## In2AlGa5As8 (Cm)
AM05 results
remark: doubtful: it includes the strain energy of another functional's geometry
energy of mixing from InGa3As4 and InAl3As4 in the Amm2 structure: 1.062 meV/atom